formula	system	method	remark	log10 of the upper limit to the high-pressure-limit rate constant (s⁻¹) at 200 °C	log10 of the upper limit to the high-pressure-limit rate constant (s⁻¹) at 300 °C	log10 of the upper limit to the high-pressure-limit rate constant (s⁻¹) at 400 °C
gas-phase reaction SiCl2(NH2)2 → SiCl(NH2)2 + Cl	-	a collision-limit estimate on PBE0-D3(BJ)	not checked against measurements	-34.4	-25.3	-19.0
the gas-phase reaction PbF → Pb + F	-	a collision-limit estimate on r2SCAN-D4//PBE0-D3(BJ)	not checked against measurements; spin-orbit coupling is treated only roughly	-29.4	-21.7	-16.4
the gas-phase reaction Ag(hfac)(thf) → Ag(hfac) + THF	hfac: hexafluoroacetylacetonato, thf: tetrahydrofuran	a collision-limit estimate on ωB97M(2)//PBE0-D3(BJ)	not checked against measurements	9.4	11.1	12.2
gas-phase reaction GeH3(OtBu) → GeH2(OtBu) + H	-	a collision-limit estimate on ωB97M-V//PBE0-D3(BJ)	not checked against measurements	-20.9	-14.3	-9.6
the gas-phase reaction B(NMe2)2(OiPr) → B(NMe2)(OiPr) + NMe2	-	a collision-limit estimate on CCSD(T)//PBE0-D3(BJ)	not checked against measurements	-29.0	-20.3	-14.2
gas-phase reaction MoCl4(NMe2) → MoCl3(NMe2) + Cl	-	a collision-limit estimate on ωB97M-V//PBE0-D3(BJ)	not checked against measurements	-6.6	-2.6	0.3
the gas-phase reaction Si(NMe2)3(StBu) → Si(NMe2)3 + StBu	-	a collision-limit estimate on ωB97M(2)//PBE0-D3(BJ)	not checked against measurements	-21.0	-13.7	-8.5
the gas-phase reaction Hf(iBu)4 → Hf(iBu)3 + iBu	-	a collision-limit estimate on PBE0-D3(BJ)	not checked against measurements	-14.0	-7.9	-3.6